With r2SCAN+U, we obtain for Cr2Sb2O11 (space group R-3m) a formation energy of -1.49 eV per atom.